Simulation summary

When CrGeO6W [P4_2nm, #102] is calculated with r2SCAN+U, the dNN(Ge–O) is 1.89 Å, the dNN(W–O) is 1.94 Å and the dNN(Cr–O) is 1.97 Å.